Task: estimate the WC result for a freestanding sheet of Hf$_{2}$Se$_{3}$S (remark: doubtful: it includes the strain energy of another functional's geometry).
Answer: mixing energy relative to isostructural HfSe$_{2}$ and HfS$_{2}$ sheets 1.419 meV atom⁻¹